compound  system  theory  remark  Ga 2p core-level binding energy shift relative to the Ga average in the defect-free film [eV]
melt-quenched amorphous InGaZnO₄ (quench rate 3 K/ps)  Ga atom (with a share of the trapped electrons; neighbours O at 1.85, 1.88 and 1.96 Å; nearest metal In at 2.64 Å; 2.63 Å from the defect) at interstitial H (charge -1; as a hydroxyl; nearest metals Ga at 2.4 Å, Zn at 2.6 Å, Ga at 2.6 Å, In at 2.7 Å and In at 2.9 Å)  LAK ΔSCF on r2SCAN geometries  not checked against measurements; a learned potential made the glass; metals trap two of the electrons, and in HSE06 such forms are almost never as stable as charge +1; includes a lasting rearrangement of the glass; without the cell's charged background, about 0.2 eV higher per unit of positive charge  -0.47